Calculated properties

Crystal & Space group & System & Theory & Result \\
\hline
MgZn3Se2Te2 & Pm & on the lattice of CdZn3Se2Te2 & DD-r2SCANH & calculated electronic band gap 2.2 eV \\
Pd$_{2}$HfMg & Fm-3m, No. 225 & +2% biaxial strain parallel to (111) & r2SCAN-L & D(E) averaged from about 0.2 eV below to about 0.2 eV above E$_{F}$ 0.586 states/eV per atom; average Fermi velocity 5.945 10⁵ m/s; strain-induced change in total energy 8.254 meV per atom; mean in-plane stress σ$_{∥}$ (positive = tensile) 3.923 GPa \\
AlGa$_{2}$BAs$_{4}$ & R3m, No. 160 & - & AM05 & ΔH$_{f}$ -0.1 eV/atom \\
GaLaAlCa & F-43m, No. 216 & - & OFR2 & V/N 25 Å^3/atom \\